rhombohedral BaCdISb in R3̄m, #166 by r2SCAN+rVV10 => volume 39 Å³ per atom
RbNp3O9 in Pm by r2SCAN => volume 18 Å³ per atom
hexagonal LiSnTm in P6₃mc, #186 by r2SCAN => volume 22 Å³ per atom
rhombohedral AsCl₁₂Pu₇ in R3̄, #148 by r2SCAN+U => volume 33 Å³ per atom